First-principles data

With r2SCAN, we obtain for Cu$_{2}$Eu$_{2}$CaO$_{6}$ (space group C2/c) a bulk over shear modulus of 2.18, a longitudinal sound speed of 5.26 km/s, a transverse sound speed of 2.81 km/s, a mean sound speed of 3.14 km/s, a Debye temperature of 402 K and a minimum lattice thermal conductivity of 1.1 W/(m K).